First-principles data

A surface Ta atom (bonded to 5 N, and to F of the adsorbate; 0.5 Å below the adsorbate-free surface's top heavy atom) beside reacted CH3F (split into CH3 (on Ta) and F (on Ta)) on bare, distorted (100) surface of cubic TaN (coverage = 0.65/nm2) was studied in PBEsol ΔSCF on r2SCAN+rVV10 geometries (remark: its lab check passed, but had no case like this; the thin slab distorts; the surface is metastable, as it has a lower form; the slab is probably too thin, so it may be 0.4 eV off; its calibration, in a metal, may not carry over; other products may be lower), where its Ta 4f7/2 binding energy (referenced to the Fermi level, calibrated to one measured line) equals 24.19 eV. A surface Ta atom (bonded to H and 10 Ta, and to Si of the adsorbate; level with the adsorbate-free surface's top heavy atom) beside reacted SiHCl3 (split into ClSi (on Ta), H (on Ta) and 2 × Cl (on Ta)) on bare Ta(110) surface (coverage = 0.81/nm2) was studied in r2SCAN ΔSCF on r2SCAN+rVV10 geometries (remark: its lab check passed, but had no case like this; other products may be lower), where its Ta 4f7/2 binding energy (referenced to the Fermi level, calibrated to one measured line) equals 21.82 eV, its Ta 4f7/2 BE shift from the substrate signal equals 0.25 eV, its ΔBE_initial(Ta 4f7/2) vs. substrate peak equals 0.23 eV and its core-hole screening contribution to the Ta 4f7/2 BE shift relative to the substrate signal equals 0.02 eV.